Simulation summary

We ran a hydrogen-like model (on r²SCAN's band mass) on interstitial F in CuHg2BSe4 in I-4 (remark: a hydrogen-like estimate) and found that its defect donor level below the conduction band edge is 0.00 eV and its distance of the deepest charge transition level from the closer band edge is 0.00 eV. When a Na interstitial defect (Na_i) in CuHg2InSe4 in No. 8 is calculated with a hydrogen-like model (on r²SCAN+rVV10's band mass) (remark: a hydrogen-like estimate), the defect donor level below the conduction band edge is 0.01 eV and the distance of the deepest charge transition level from the closer band edge is 0.01 eV. We ran r²SCAN, against HSE06's band edges on a Ni interstitial defect (Ni_i) in Ag3Cu3P2S8 in No. 1 and found that its defect donor level below the conduction band edge is 1.60 eV, its acceptor ionization energy is 2.16 eV and its distance of the deepest charge transition level from the closer band edge is 0.73 eV. We ran r²SCAN+rVV10, against HSE06's band edges on Si at the Te position (Si_Te) in MgZnTe2 in No. 115 and found that its defect donor level below the conduction band edge is 2.12 eV, its acceptor ionization energy is 1.00 eV and its distance of the deepest charge transition level from the closer band edge is 1.00 eV. We ran r²SCAN, against HSE06's band edges on a Ga interstitial defect (Ga_i) in BiTaO4 in No. 52 and found that its defect donor level below the conduction band edge is 0.90 eV, its acceptor ionization energy is 3.55 eV and its distance of the deepest charge transition level from the closer band edge is 1.25 eV. When Fe at the Al position (Fe_Al) in BaAlBO4 in No. 8 is calculated with r²SCAN, against HSE06's band edges, the defect donor level below the conduction band edge is 5.05 eV, the acceptor ionization energy is 4.21 eV and the distance of the deepest charge transition level from the closer band edge is 1.85 eV. When interstitial K in BeGeSb2 in I-42d is calculated with a hydrogen-like model (on r²SCAN+rVV10's band mass) (remark: a hydrogen-like estimate), the defect donor level below the conduction band edge is 0.02 eV and the distance of the deepest charge transition level from the closer band edge is 0.02 eV. When interstitial H in AlOF in Pnma is calculated with r²SCAN, against HSE06's band edges, the defect donor level below the conduction band edge is 2.33 eV, the distance of the deepest charge transition level from the closer band edge is 2.33 eV, the acceptor ionization energy is 5.13 eV and the defect formation energy of interstitial hydrogen in the +1 charge state for EF at the top of the valence band is -2.37 eV. We ran r²SCAN, against HSE06's band edges on a S interstitial defect (S_i) in wolframite InTaO4 in No. 13 and found that its defect donor level below the conduction band edge is 2.63 eV, its acceptor ionization energy is 3.66 eV and its distance of the deepest charge transition level from the closer band edge is 2.63 eV. We ran r²SCAN, against HSE06's band edges on Mo at the Ta position (Mo_Ta) in Li5TaO5 in No. 12 and found that its defect donor level below the conduction band edge is 2.32 eV, its acceptor ionization energy is 3.88 eV and its distance of the deepest charge transition level from the closer band edge is 2.32 eV. When an Al interstitial defect (Al_i) in SrMg2O3 in No. 71 is calculated with r²SCAN, against HSE06's band edges, the defect donor level below the conduction band edge is 1.09 eV, the acceptor ionization energy is 4.47 eV and the distance of the deepest charge transition level from the closer band edge is 1.54 eV. When a Mg interstitial defect (Mg_i) in Ba2CaO3 in No. 164 is calculated with a hydrogen-like model (on r²SCAN's band mass) (remark: a hydrogen-like estimate), the defect donor level below the conduction band edge is 0.01 eV and the distance of the deepest charge transition level from the closer band edge is 0.02 eV.